Relaxed structures from a DFT study of interstitial S at the perfect 60° dislocation in Si (Fd-3m)

They can include metastable forms and reference structures, such as a clean host or a free molecule. Learned potentials proposed many of the starting structures, and made any amorphous part.

The defect in the dipole's cell (SSi576), relaxed in r2SCAN:
577
Lattice="18.2425 -18.9558 -1.0481 21.6862 18.9558 0.6063 0 0 15.3992" pbc="T T T"
Si 23.802 -0.398 -0.182
Si 25.949 0.437 -0.198
Si 17.603 -2.758 -0.061
Si 19.842 -16.199 0.015
Si 22.122 -15.401 0.025
Si 15.458 -3.596 0.007
Si 22.033 -3.565 -0.017
Si 24.217 -2.741 0.019
Si 15.497 -15.428 0.07
Si 15.64 -13.079 0.138
Si 22.277 -13.033 0.072
Si 24.549 -12.268 0.111
Si 17.844 -12.25 0.09
Si 17.881 -9.892 0.108
Si 24.585 -9.875 0.106
Si 20.089 -9.088 0.082
Si 13.49 -6.834 0.145
Si 20.025 -6.726 0.051
Si 26.821 -6.648 0.117
Si 15.628 -5.948 0.087
Si 22.231 -5.928 0.05
Si 29.061 -3.314 0.104
Si 11.294 -3.181 0.139
Si 13.534 -9.151 0.176
Si 26.84 -9.071 0.164
Si 29.077 -5.756 0.182
Si 11.336 -9.882 0.345
Si 31.542 -2.611 0.341
Si 10.893 -0.933 0.329
Si 9.125 -6.146 0.481
Si 38.84 -0.422 0.528
Si 32.257 -0.31 0.45
Si 34.535 0.408 0.522
Si 6.912 -6.792 0.603
Si 9.142 -3.86 0.585
Si 34.964 2.742 0.736
Si 5.002 -2.749 0.756
Si 30.801 3.841 0.9
Si 33.025 6.77 0.885
Si 5.448 -0.413 0.969
Si 7.719 0.312 1.037
Si 1.18 0.413 0.982
Si 30.811 6.125 1.005
Si 29.065 0.891 1.12
Si 8.407 2.623 1.133
Si 28.596 9.857 1.142
Si 28.65 3.138 1.329
Si 10.843 3.298 1.34
Si 10.841 5.753 1.294
Si 26.442 6.799 1.335
Si 13.085 9.073 1.31
Si 26.4 9.119 1.307
Si 17.674 5.918 1.432
Si 24.296 5.928 1.395
Si 13.093 6.646 1.356
Si 19.887 6.711 1.431
Si 19.838 9.074 1.401
Si 15.343 9.873 1.372
Si 22.051 9.873 1.377
Si 22.103 12.233 1.397
Si 15.392 12.269 1.369
Si 17.675 13.027 1.414
Si 24.31 13.061 1.35
Si 24.472 15.413 1.421
Si 15.616 2.733 1.493
Si 22.303 2.749 1.543
Si 17.824 3.553 1.513
Si 24.457 3.576 1.475
Si 17.891 15.393 1.488
Si 20.165 16.19 1.49
Si 13.965 -0.453 1.673
Si 20.522 -0.409 1.727
Si 27.186 -0.291 1.745
Si 16.102 0.395 1.661
Si 22.701 0.408 1.735
Si 18.77 -15.398 1.948
Si 18.717 -3.569 1.886
Si 25.518 -3.496 1.935
Si 14.358 -2.804 1.924
Si 20.891 -2.759 1.88
Si 16.534 -16.235 1.973
Si 18.932 -13.038 2.004
Si 21.169 -12.237 1.997
Si 21.212 -9.87 2.005
Si 16.786 -9.099 2.038
Si 23.449 -9.079 2.021
Si 16.721 -6.746 2.012
Si 23.402 -6.699 1.983
Si 18.902 -5.928 1.968
Si 25.636 -5.88 2.019
Si 12.353 -3.911 2.044
Si 27.77 -2.608 1.982
Si 14.575 -12.264 2.07
Si 14.604 -9.928 2.097
Si 27.97 -9.913 2.108
Si 30.222 -6.61 2.131
Si 12.426 -6.193 2.122
Si 32.516 -5.869 2.241
Si 10.231 -9.167 2.308
Si 32.638 -3.483 2.279
Si 35 -2.754 2.347
Si 31.18 0.708 2.268
Si 10.223 -6.867 2.368
Si 35.521 -0.425 2.444
Si 8.13 -2.953 2.545
Si 37.793 0.383 2.46
Si 5.868 -5.97 2.552
Si 5.948 -3.643 2.647
Si 33.961 3.613 2.677
Si 10.847 -0.9 2.773
Si 31.756 2.933 2.766
Si 34.056 5.942 2.779
Si 2.217 -0.401 2.905
Si 4.499 0.405 2.94
Si 8.573 -0.671 2.957
Si 4.966 2.744 2.996
Si 29.716 6.819 2.98
Si 29.694 9.122 3.039
Si 7.308 3.468 3.06
Si 7.423 5.86 3.092
Si 27.555 6.026 3.242
Si 9.709 6.607 3.195
Si 11.959 9.912 3.217
Si 25.313 9.921 3.227
Si 12.148 2.632 3.32
Si 14.284 5.887 3.303
Si 16.518 6.7 3.343
Si 23.191 6.721 3.319
Si 16.481 9.081 3.308
Si 23.139 9.075 3.294
Si 18.723 9.862 3.326
Si 18.778 12.23 3.337
Si 25.351 12.249 3.259
Si 21.023 13.026 3.333
Si 25.56 2.789 3.416
Si 14.392 3.503 3.382
Si 21.168 3.56 3.446
Si 27.656 3.698 3.368
Si 21.005 5.917 3.362
Si 21.22 15.386 3.402
Si 23.459 16.217 3.378
Si 12.683 0.312 3.502
Si 18.984 2.754 3.46
Si 17.205 -0.417 3.627
Si 19.367 0.407 3.62
Si 23.92 -0.389 3.679
Si 26.095 0.482 3.682
Si 22.084 -3.553 3.809
Si 17.596 -2.763 3.792
Si 24.303 -2.739 3.83
Si 19.835 -16.196 3.861
Si 15.474 -15.432 3.904
Si 22.115 -15.393 3.871
Si 22.275 -13.027 3.919
Si 17.84 -12.252 3.936
Si 20.092 -9.085 3.928
Si 20.033 -6.72 3.894
Si 15.623 -5.957 3.941
Si 22.245 -5.92 3.893
Si 15.458 -3.602 3.85
Si 11.216 -3 3.855
Si 15.631 -13.078 3.975
Si 24.547 -12.263 3.957
Si 17.881 -9.892 3.954
Si 24.588 -9.87 3.954
Si 26.842 -9.069 4.012
Si 13.5 -6.877 4.049
Si 26.828 -6.644 3.966
Si 29.081 -5.755 4.027
Si 29.068 -3.307 3.976
Si 13.535 -9.187 4.055
Si 11.331 -9.911 4.199
Si 31.508 -2.635 4.196
Si 32.069 -0.302 4.213
Si 9.133 -6.1 4.319
Si 34.417 0.41 4.331
Si 6.922 -6.764 4.446
Si 9.134 -3.801 4.411
Si 38.827 -0.43 4.369
Si 5.036 -2.751 4.62
Si 34.931 2.735 4.567
Si 33.012 6.736 4.741
Si 1.154 0.418 4.818
Si 30.804 3.772 4.778
Si 5.557 -0.425 4.858
Si 30.799 6.071 4.867
Si 7.895 0.291 4.975
Si 8.442 2.629 4.993
Si 28.598 9.883 4.986
Si 10.848 5.756 5.148
Si 26.43 6.837 5.133
Si 26.397 9.15 5.129
Si 10.859 3.306 5.199
Si 24.296 5.935 5.239
Si 13.097 6.646 5.208
Si 13.086 9.071 5.163
Si 15.343 9.871 5.224
Si 22.053 9.871 5.227
Si 22.107 12.23 5.246
Si 15.391 12.265 5.224
Si 24.318 13.054 5.209
Si 15.605 2.732 5.34
Si 28.722 2.958 5.331
Si 24.446 3.581 5.327
Si 17.67 5.914 5.282
Si 19.886 6.707 5.284
Si 19.838 9.071 5.251
Si 17.669 13.022 5.263
Si 17.842 15.388 5.315
Si 24.501 15.409 5.28
Si 20.133 16.186 5.325
Si 22.295 2.755 5.381
Si 17.82 3.547 5.364
Si 13.833 -0.498 5.496
Si 15.997 0.383 5.495
Si 22.699 0.412 5.542
Si 20.533 -0.409 5.55
Si 18.72 -3.573 5.72
Si 20.892 -2.76 5.696
Si 27.246 -0.32 5.687
Si 16.519 -16.231 5.813
Si 18.761 -15.402 5.794
Si 21.166 -12.241 5.846
Si 23.398 -6.705 5.831
Si 18.908 -5.931 5.813
Si 12.28 -3.742 5.809
Si 25.513 -3.507 5.789
Si 14.36 -2.808 5.764
Si 18.927 -13.041 5.852
Si 14.592 -12.278 5.925
Si 21.209 -9.873 5.854
Si 16.791 -9.098 5.886
Si 23.446 -9.084 5.87
Si 16.728 -6.744 5.86
Si 12.378 -6.067 5.938
Si 25.632 -5.889 5.869
Si 27.771 -2.641 5.862
Si 14.621 -9.953 5.955
Si 27.971 -9.909 5.957
Si 30.223 -6.605 5.981
Si 10.234 -9.15 6.147
Si 32.515 -5.859 6.093
Si 32.635 -3.467 6.144
Si 10.214 -6.847 6.206
Si 34.999 -2.749 6.196
Si 31.382 0.649 6.236
Si 35.482 -0.414 6.252
Si 37.772 0.387 6.286
Si 5.885 -5.965 6.409
Si 8.191 -2.953 6.421
Si 29.102 0.861 6.434
Si 5.991 -3.634 6.514
Si 34.006 3.62 6.54
Si 31.82 2.931 6.642
Si 34.073 5.946 6.634
Si 2.198 -0.397 6.722
Si 4.461 0.417 6.743
Si 4.966 2.749 6.833
Si 29.705 6.839 6.818
Si 8.776 -0.728 6.915
Si 7.308 3.483 6.899
Si 7.422 5.87 6.936
Si 29.697 9.14 6.878
Si 9.709 6.613 7.043
Si 27.579 3.866 7.142
Si 27.504 6.152 7.063
Si 23.144 9.076 7.146
Si 11.96 9.916 7.067
Si 25.33 9.898 7.087
Si 25.367 12.236 7.115
Si 12.15 2.599 7.18
Si 14.389 3.491 7.236
Si 14.281 5.877 7.156
Si 21.013 5.914 7.213
Si 16.515 6.693 7.194
Si 23.2 6.723 7.17
Si 16.48 9.073 7.156
Si 18.721 9.858 7.174
Si 18.778 12.225 7.182
Si 21.02 13.022 7.178
Si 21.219 15.381 7.223
Si 23.449 16.221 7.205
Si 18.988 2.752 7.309
Si 25.554 2.788 7.255
Si 21.174 3.554 7.299
Si 17.206 -0.415 7.441
Si 12.747 0.284 7.425
Si 19.381 0.404 7.448
Si 23.799 -0.396 7.509
Si 25.948 0.441 7.508
Si 22.027 -3.568 7.634
Si 17.603 -2.759 7.632
Si 24.21 -2.744 7.629
Si 19.842 -16.199 7.704
Si 22.123 -15.401 7.718
Si 20.022 -6.728 7.744
Si 22.228 -5.931 7.738
Si 15.458 -3.597 7.703
Si 15.496 -15.43 7.767
Si 15.639 -13.08 7.835
Si 22.277 -13.033 7.768
Si 17.843 -12.251 7.787
Si 24.549 -12.269 7.808
Si 17.88 -9.893 7.804
Si 24.585 -9.876 7.804
Si 20.088 -9.089 7.777
Si 13.489 -6.836 7.843
Si 26.821 -6.65 7.816
Si 15.627 -5.95 7.784
Si 11.294 -3.182 7.842
Si 13.532 -9.154 7.873
Si 26.84 -9.073 7.863
Si 29.077 -5.758 7.879
Si 29.057 -3.314 7.862
Si 11.333 -9.887 8.042
Si 10.894 -0.933 8.031
Si 31.547 -2.619 8.089
Si 9.124 -6.146 8.182
Si 38.842 -0.422 8.197
Si 32.256 -0.315 8.159
Si 34.533 0.404 8.224
Si 6.912 -6.792 8.304
Si 9.142 -3.86 8.288
Si 34.963 2.74 8.433
Si 5.002 -2.749 8.454
Si 30.793 3.83 8.599
Si 33.02 6.764 8.58
Si 5.448 -0.413 8.666
Si 7.719 0.312 8.736
Si 1.182 0.413 8.665
Si 30.804 6.117 8.702
Si 8.407 2.623 8.831
Si 28.595 9.858 8.842
Si 29.066 0.863 8.893
Si 28.644 3.118 9.045
Si 10.843 3.297 9.04
Si 10.841 5.752 8.993
Si 26.439 6.803 9.039
Si 13.086 9.069 9.01
Si 26.398 9.122 9.009
Si 24.31 13.061 9.048
Si 17.674 5.917 9.131
Si 24.294 5.928 9.096
Si 13.094 6.643 9.057
Si 19.887 6.71 9.13
Si 19.838 9.073 9.099
Si 15.346 9.867 9.071
Si 22.051 9.873 9.075
Si 22.103 12.232 9.093
Si 15.396 12.262 9.068
Si 17.679 13.024 9.109
Si 17.904 15.391 9.132
Si 24.472 15.413 9.115
Si 15.617 2.731 9.193
Si 22.301 2.748 9.241
Si 17.825 3.552 9.213
Si 24.455 3.576 9.177
Si 20.174 16.189 9.157
Si 13.967 -0.454 9.373
Si 20.517 -0.411 9.42
Si 16.104 0.393 9.36
Si 22.694 0.405 9.43
Si 27.151 -0.311 9.456
Si 18.781 -15.397 9.642
Si 18.724 -3.568 9.573
Si 25.355 -3.536 9.57
Si 14.363 -2.805 9.624
Si 20.901 -2.76 9.556
Si 27.534 -2.676 9.599
Si 16.552 -16.228 9.665
Si 18.934 -13.038 9.7
Si 21.168 -12.242 9.694
Si 21.203 -9.878 9.702
Si 16.789 -9.096 9.735
Si 23.436 -9.095 9.718
Si 16.722 -6.744 9.709
Si 23.375 -6.721 9.677
Si 18.903 -5.928 9.663
Si 25.598 -5.907 9.704
Si 12.357 -3.911 9.745
Si 14.582 -12.257 9.768
Si 14.607 -9.922 9.794
Si 27.969 -9.912 9.808
Si 30.229 -6.605 9.823
Si 12.428 -6.193 9.822
Si 32.539 -5.874 9.949
Si 32.796 -3.498 9.93
Si 10.232 -9.169 10.006
Si 35.107 -2.755 10.017
Si 31.23 0.711 9.999
Si 10.224 -6.869 10.067
Si 35.581 -0.413 10.125
Si 37.834 0.387 10.142
Si 8.126 -2.952 10.247
Si 5.866 -5.969 10.252
Si 5.943 -3.642 10.348
Si 33.976 3.626 10.376
Si 10.847 -0.9 10.475
Si 31.77 2.949 10.465
Si 34.061 5.952 10.475
Si 2.212 -0.4 10.596
Si 4.496 0.405 10.635
Si 8.571 -0.67 10.657
Si 4.965 2.743 10.693
Si 29.714 6.817 10.679
Si 29.695 9.12 10.738
Si 7.307 3.467 10.758
Si 7.421 5.859 10.79
Si 27.551 6.029 10.943
Si 9.709 6.607 10.895
Si 11.963 9.914 10.916
Si 25.311 9.926 10.927
Si 12.148 2.631 11.02
Si 14.285 5.886 11.003
Si 16.52 6.698 11.043
Si 23.19 6.722 11.019
Si 16.484 9.078 11.007
Si 23.138 9.077 10.995
Si 18.725 9.862 11.024
Si 18.783 12.23 11.033
Si 25.348 12.253 10.959
Si 21.025 13.028 11.03
Si 25.554 2.786 11.119
Si 14.393 3.502 11.082
Si 21.168 3.558 11.146
Si 27.649 3.701 11.071
Si 21.004 5.917 11.062
Si 21.216 15.388 11.086
Si 23.456 16.218 11.07
Si 12.685 0.311 11.202
Si 18.985 2.752 11.16
Si 17.208 -0.42 11.328
Si 19.37 0.404 11.32
Si 23.896 -0.394 11.378
Si 26.067 0.474 11.386
Si 15.471 -3.601 11.55
Si 22.05 -3.558 11.509
Si 17.613 -2.764 11.492
Si 24.251 -2.747 11.527
Si 19.838 -16.197 11.56
Si 15.535 -15.385 11.603
Si 22.115 -15.398 11.571
Si 22.27 -13.034 11.619
Si 17.86 -12.235 11.636
Si 20.094 -9.082 11.628
Si 20.028 -6.72 11.594
Si 15.628 -5.956 11.64
Si 22.235 -5.924 11.592
Si 28.517 -3.483 11.619
Si 11.217 -3.001 11.554
S 30.016 -1.948 11.562
Si 15.656 -13.045 11.674
Si 24.539 -12.275 11.657
Si 17.887 -9.881 11.654
Si 24.568 -9.889 11.653
Si 26.817 -9.094 11.711
Si 13.503 -6.876 11.749
Si 26.774 -6.683 11.662
Si 29.027 -5.829 11.714
Si 13.538 -9.186 11.754
Si 11.333 -9.91 11.898
Si 32.065 -2.455 11.892
Si 32.368 -0.123 11.923
Si 9.133 -6.101 12.019
Si 34.617 0.528 12.04
Si 6.922 -6.764 12.145
Si 9.134 -3.802 12.111
Si 38.841 -0.427 12.068
Si 5.026 -2.75 12.321
Si 35.01 2.826 12.271
Si 33.014 6.738 12.44
Si 1.162 0.418 12.518
Si 30.805 3.774 12.477
Si 5.549 -0.424 12.558
Si 30.8 6.073 12.566
Si 7.889 0.291 12.675
Si 8.439 2.629 12.692
Si 28.599 9.882 12.685
Si 10.848 5.757 12.848
Si 26.427 6.842 12.832
Si 26.395 9.154 12.828
Si 10.858 3.306 12.898
Si 24.295 5.935 12.94
Si 13.097 6.647 12.908
Si 13.088 9.073 12.862
Si 15.347 9.867 12.925
Si 22.052 9.874 12.928
Si 22.105 12.235 12.947
Si 15.407 12.258 12.926
Si 24.315 13.058 12.911
Si 15.606 2.732 13.041
Si 28.724 2.946 13.019
Si 24.443 3.581 13.029
Si 17.671 5.913 12.983
Si 19.886 6.708 12.984
Si 19.838 9.073 12.952
Si 17.683 13.02 12.964
Si 17.883 15.384 13.017
Si 24.487 15.413 12.982
Si 20.157 16.187 13.026
Si 22.293 2.753 13.084
Si 17.821 3.546 13.064
Si 13.835 -0.499 13.196
Si 16 0.382 13.196
Si 22.694 0.409 13.249
Si 20.53 -0.411 13.257
Si 18.729 -3.571 13.433
Si 20.904 -2.76 13.42
Si 27.224 -0.342 13.373
Si 16.536 -16.223 13.519
Si 18.773 -15.4 13.499
Si 21.166 -12.244 13.549
Si 23.377 -6.721 13.535
Si 18.912 -5.929 13.517
Si 12.284 -3.742 13.507
Si 25.375 -3.534 13.535
Si 14.366 -2.808 13.462
Si 18.93 -13.04 13.554
Si 14.6 -12.27 13.626
Si 21.202 -9.878 13.556
Si 16.795 -9.093 13.588
Si 23.436 -9.096 13.572
Si 16.731 -6.74 13.562
Si 12.38 -6.067 13.638
Si 25.602 -5.907 13.578
Si 27.574 -2.693 13.605
Si 14.625 -9.947 13.657
Si 27.968 -9.907 13.656
Si 30.22 -6.592 13.681
Si 10.236 -9.151 13.846
Si 32.526 -5.85 13.78
Si 10.216 -6.848 13.905
Si 32.763 -3.463 13.891
Si 35.083 -2.743 13.918
Si 31.426 0.663 13.919
Si 35.541 -0.4 13.974
Si 37.812 0.392 14.003
Si 5.884 -5.964 14.108
Si 8.188 -2.952 14.119
Si 29.123 0.824 14.063
Si 5.987 -3.633 14.212
Si 34.018 3.637 14.244
Si 31.829 2.944 14.343
Si 34.078 5.959 14.337
Si 2.192 -0.395 14.431
Si 4.456 0.417 14.447
Si 4.963 2.749 14.537
Si 29.707 6.839 14.518
Si 8.773 -0.728 14.614
Si 7.307 3.483 14.6
Si 7.42 5.87 14.637
Si 29.698 9.139 14.578
Si 9.708 6.614 14.743
Si 27.58 3.864 14.827
Si 27.506 6.15 14.756
Si 23.144 9.078 14.845
Si 11.96 9.923 14.764
Si 25.329 9.9 14.787
Si 25.366 12.238 14.816
Si 12.15 2.6 14.879
Si 14.389 3.492 14.935
Si 14.28 5.878 14.855
Si 21.013 5.915 14.913
Si 16.516 6.693 14.894
Si 23.199 6.725 14.87
Si 16.481 9.073 14.859
Si 18.721 9.859 14.876
Si 18.78 12.227 14.889
Si 21.021 13.025 14.882
Si 21.209 15.385 14.943
Si 23.441 16.222 14.916
Si 18.988 2.752 15.011
Si 25.555 2.786 14.954
Si 21.174 3.555 15
Si 17.206 -0.414 15.145
Si 12.747 0.284 15.124
Si 19.381 0.404 15.153
